Simulation summary

Zn$_3$HgS$_4$ in P3m1, trigonal, +2% biaxial strain in the (0001) plane
functional: MN12-SX
electron band mass: 0.17 m₀

SiC in P3m1, trigonal, +2.25% shear strain between [11-20] and [0001]
functional: MVS
electron band mass: 0.35 m₀
experiment: unstrained SiC (phase not stated): electron mass 0.6 m_e